| Compound | System | Method | Remark | O 1s core ionization energy (relative to the vacuum level of the surface with no adsorbate, calibrated using one experimental peak) [eV] | Oxygen 1s core-electron binding energy shift (ΔCEBE) from the same level in the substrate [eV] |
|---|---|---|---|---|---|
| bare monoclinic ZrO2(-111) | O atom (bonded to C) of intact adsorbed CO, coverage 0.75 per nm² | PBEsol ΔSCF on r2SCAN+rVV10 geometries | its lab check passed, but had no case like this; less sure, as electrons probably drifted into a level that the hole pulls down | 540.49 | 5.15 |
| α-cristobalite SiO2(101) with 4.9 single silanols per nm² | O atom (in Cl2H2O2W; bonded to H and W; accepting an H bond from O; one of 2 alike) of the adsorbed product of the step O-WCl3(OH)* + H2O → O-WCl2(OH)2* + HCl (earlier: WCl5 binds at O-H and loses Cl as HCl, then H2O replaces the grafted group's Cl with OH, releasing HCl), coverage 0.61 per nm² | HSE06 ΔSCF on r2SCAN+rVV10 geometries | its lab check passed, but had no case like this; the product may have lower forms | 537.88 | -0.08 |
| pristine monoclinic HfO2(001) | surface O atom (bonded to 2 Hf, and to Cl of the adsorbate; 0.1 Å above the adsorbate-free surface's top heavy atom) beside reacted Cl2 (split into Cl (on Hf) and Cl (on O)), coverage 0.95 per nm² | PBEsol ΔSCF on r2SCAN+rVV10 geometries | its lab check passed, but had no case like this; the surface is metastable, as it has a lower form; other products may be lower; less sure, as electrons probably drifted into a level that the hole pulls down | 538.10 | 1.92 |
| hydroxylated (001) surface of anatase TiO2 with 4.7 terminal OH groups per nm² | surface O atom (bonded to Ti, and to Zr of the adsorbate; 0.5 Å below the adsorbate-free surface's top heavy atom) beside the adsorbed product of the step O-H* + ZrCl4 → O-ZrCl3* + HCl, coverage 0.78 per nm² | HSE06 ΔSCF on r2SCAN+rVV10 geometries | its lab check passed, but had no case like this; the real surface's full reconstruction is left out; the product may have lower forms | 535.79 | 0.03 |